Computed values

- double perovskite Ba2DyReO6: r²SCAN electrons per atom (filled shells, Ba 5p) 5.9, band centre from the Fermi level (filled shells, Ba 5p) -13.22 eV, electrons per atom (filled shells, Dy 5d) 1.4, band centre from the Fermi level (filled shells, Dy 5d) -4.76 eV, electrons per atom (filled shells, Re 5d) 4.3, band centre from the Fermi level (filled shells, Re 5d) -5.00 eV
- CsNaZnTe2 (space group C2/c): r²SCAN+rVV10 electrons per atom (filled shells, Cs 5p) 6.0, band centre from the valence band top (filled shells, Cs 5p) -8.65 eV, electrons per atom (filled shells, Zn 3d) 10, band centre from the valence band top (filled shells, Zn 3d) -6.47 eV, electrons per atom (filled shells, Te 5s) 1.8, band centre from the valence band top (filled shells, Te 5s) -10.23 eV
- NiCuBi2 (space group P-3m1): r²SCAN electrons per atom (filled shells, Ni 3d) 9.0, band centre from the Fermi level (filled shells, Ni 3d) -1.80 eV, electrons per atom (filled shells, Cu 3d) 9.8, band centre from the Fermi level (filled shells, Cu 3d) -3.11 eV, electrons per atom (filled shells, Bi 6s) 1.9, band centre from the Fermi level (filled shells, Bi 6s) -11.10 eV
- AsTe3 (space group Cmmm): r²SCAN+rVV10 electrons per atom (filled shells, As 4s) 1.9, band centre from the Fermi level (filled shells, As 4s) -10.74 eV, electrons per atom (filled shells, As 4p) 3.2, band centre from the Fermi level (filled shells, As 4p) -3.49 eV, electrons per atom (filled shells, Te 5s) 1.9, band centre from the Fermi level (filled shells, Te 5s) -11.68 eV
- CaRuF5 (space group C2/c): r²SCAN electrons per atom (filled shells, Ru 4d) 6.0, band centre from the valence band top (filled shells, Ru 4d) -2.52 eV, electrons per atom (filled shells, F 2p) 5.7, band centre from the valence band top (filled shells, F 2p) -5.61 eV
- Sr2YMn2O7 (space group P21/m): r²SCAN+U electrons per atom (filled shells, Y 4d) 1.2, band centre from the Fermi level (filled shells, Y 4d) -3.80 eV, electrons per atom (filled shells, Mn 3d) 4.9, band centre from the Fermi level (filled shells, Mn 3d) -4.60 eV, electrons per atom (filled shells, O 2p) 5.1, band centre from the Fermi level (filled shells, O 2p) -3.52 eV
- YMnAlO5 (space group Pbam): r²SCAN+U electrons per atom (filled shells, O 2p) 5.0, band centre from the valence band top (filled shells, O 2p) -2.48 eV
- Tl3PbNi2F9 (space group P-3m1): r²SCAN+U electrons per atom (filled shells, Pb 6p) 0.7, band centre from the valence band top (filled shells, Pb 6p) -3.90 eV, electrons per atom (filled shells, Ni 3d) 8.1, band centre from the valence band top (filled shells, Ni 3d) -2.00 eV, electrons per atom (filled shells, F 2p) 5.7, band centre from the valence band top (filled shells, F 2p) -2.92 eV